Simulation summary

orthorhombic Hf0.5Zr0.5O2(100) on amorphous SiO2, Hf atom (bonded to 6 O at 2.06 to 2.30 Å; 2.1 Å from the defect's centre; 4.0 Å into the orthorhombic Hf0.5Zr0.5O2 from the interface) at an O vacancy (charge -2; 4.5 Å into the orthorhombic Hf0.5Zr0.5O2 from the interface) in a stack / HSE06 ΔSCF (remark: atoms' shifts narrowly missed their lab check; one small model of the interface; the alloy is an ordered stand-in; the frozen core made Hf's shifts 21% too large in test molecules) / ΔEB(Hf 4f) relative to the mean defect-free o-Hf₀.₅Zr₀.₅O₂ line -1.10 eV
monoclinic HfO2(001) on amorphous SiO2, Hf atom (bonded to 6 O at 2.00 to 2.18 Å; 2.3 Å from the defect's centre; 1.1 Å into the monoclinic HfO2 from the interface) at an O vacancy (charge +2; 0.6 Å into the amorphous SiO2 from the interface) in a stack / PBEsol ΔSCF on HSE06 geometries (remark: atoms' shifts narrowly missed their lab check; one small model of the interface; atoms move off their sites; the frozen core made Hf's shifts 21% too large in test molecules) / Hf 4f XPS chemical shift from the mean line inside the monoclinic HfO₂ layer of the defect-free stack 1.02 eV / Hf 4f binding-energy shift excluding final-state screening, referenced to the average inside monoclinic HfO₂ without the defect 0.89 eV / Hf 4f ΔBE, final-state part (ref. mean line inside defect-free m-HfO₂) 0.13 eV